First-principles data

According to DD-r²SCAN, the Vac_O-Mg_Si complex in α-quartz SiO2 (in its lowest form at each charge) (remark: not checked against measurements) has a lowest principal value of the elastic dipole (positive if it expands the crystal) (charge 0) of -6.6 eV, a middle principal value of the elastic dipole (positive if it expands the crystal) (charge 0) of 3.6 eV and a highest principal value of the elastic dipole (positive if it expands the crystal) (charge 0) of 8.1 eV.
According to r2SCAN, an O atom (bonded to 1 In, 1 Ga and 1 Zn; 2.96 Å from the defect) at an O vacancy (charge +2; the missing O was bonded to 3 In and 1 Zn; nearest metals In at 2.4 Å, In at 2.6 Å, Zn at 2.8 Å, In at 3.2 Å and Zn at 3.3 Å) in low-density a-InGaZnO4 model with ρ = 5.24 g·cm⁻³ (remark: such values missed their lab check; a learned potential made the glass; includes a lasting rearrangement of the glass) has a quadrupole coupling C_Q of ¹⁷O of 4.92 MHz and a field-gradient asymmetry η of 0.27.